Calculated properties

* interstitial H in amorphous In-Ga-Zn oxide (In:Ga:Zn = 1:3:2), 168-atom sample no. 3: HISS + transition-state theory with r2SCAN prefactors (remark: a learned potential made the glass; the activation energy is too high, to judge by measurements) log10 of the diffusion pre-exponential factor D0 in cm²/s, charge state +1, 100 to 400 °C -2.0
* missing oxygen atom in amorphous In-Zn oxide with an In-to-Zn atomic ratio of 2:1, 168-atom cell, configuration 8: HSE06 (relaxed in HSE06) + transition-state theory with r2SCAN prefactors (remark: a learned potential made the glass; not checked against measurements; corrected for the glass's own relaxation) log10 of the diffusion pre-exponential factor D0 in cm²/s, charge state +2, 100 to 400 °C 0.9
* interstitial H in amorphous In-Ga-Zn-O with an In:Ga:Zn atomic ratio of 1:2:1, 171-atom cell, configuration 5: HSE06 + transition-state theory with r2SCAN prefactors (remark: a learned potential made the glass; the activation energy is too high, to judge by measurements; the highest saddle's energy is only estimated) log10 of the diffusion pre-exponential factor D0 in cm²/s, charge state +1, 100 to 400 °C -1.5
* hydrogen interstitial (H_i) in amorphous In-Zn oxide with In:Zn = 5:1, 174-atom cell, configuration 7: HISS + transition-state theory with r2SCAN prefactors (remark: a learned potential made the glass; the activation energy is too high, to judge by measurements) log10 of the diffusion pre-exponential factor D0 in cm²/s, charge state +1, 100 to 400 °C -0.9
* oxygen vacancy, amorphous InGaZnO4, 270 K/ps cooling, 168-atom cell, configuration 6: HSE06 + transition-state theory with r2SCAN prefactors (remark: a learned potential made the glass; not checked against measurements) log10 of the diffusion pre-exponential factor D0 in cm²/s, charge state +2, 100 to 400 °C -1.2
* interstitial H in amorphous In-Ga oxide (In:Ga = 1:2), 180-atom sample no. 4: r2SCAN + transition-state theory (remark: a learned potential made the glass; the activation energy is too high, to judge by measurements) log10 of the diffusion pre-exponential factor D0 in cm²/s, charge state +1, 100 to 400 °C -1.5